Simulation summary

According to r²SCAN, Y2Pt9Ag (space group P4/mmm) has a DOS within ~0.4 eV of E_F of 0.763 states/eV per atom.
According to optB86b-vdW, Re substituting for In in TiAl3-type Pd3In (space group I4/mmm) (1 in 8) (remark: doubtful: it includes the strain energy of another functional's geometry) has a substitutional energy of 2.60 eV.
At the GGA-PBEsol level, GaScInN3 (space group Cc) (remark: doubtful: it relaxed to a cell whose proportions differ from the given one's by over 8%) shows a hole effective mass (harmonic mean over directions) of 2.681 m_0 and an energy relative to the composition-weighted average of GaIn2N3 and GaSc2N3 in their Imm2 forms of -2.885 meV per atom.
According to sX-LDA, Zr_Sn in stannite Cu2ZnSnS4 (1 out of 4) has a calculated widest DOS gap near the Fermi level E_F of 1.594 eV and a calculated HOMO-LUMO energy gap ΔE_HL of 1.594 eV.